Within r2SCAN with spin-orbit coupling, AgCd2AlTe4 [I-42m] is found to have an energy separation between the valence-band maximum and the split-off band in r2SCAN of 0.708 eV, a valence-band-edge spin splitting calculated with r²SCAN of 13 meV, a VBM k-linear spin-splitting strength (r2SCAN+SOC) of 0.29 eV Å, a Rashba character of the spin texture around the valence band maximum in r²SCAN of 0.00 % and a r²SCAN VB-edge uniaxial spin fraction of 50 %. a (110)-oriented Hf3Ni3Sb4 surface [I-43d] was studied in r2SCAN (remark: on (110), C next to Hf, H to Hf and Ni), where its r2SCAN dissociative adsorption energy of CH4 (adjacent fragments) equals -0.31 eV.